Simulation summary

According to DFT-r2SCAN, W substituting for Zr (15-fold site) in Zr3Pd2Zn7 (space group C2/m) (1 in 9) has a mean density of states in a window of roughly ±0.4 eV centred on EF of 0.703 states/eV per atom.
At the DFT-r2SCAN level, SrPt4Ga2 (space group P42/mnm) shows a mean density of states in a window of roughly ±0.4 eV centred on EF of 0.361 states/eV per atom.